DFT results

Formula, Symmetry, Case, Functional, Remark, Work function [eV]
PdZrWSe₆, Cm, "two-dimensional crystal, number of layers: 1", r2SCAN+SOC, doubtful, 5.60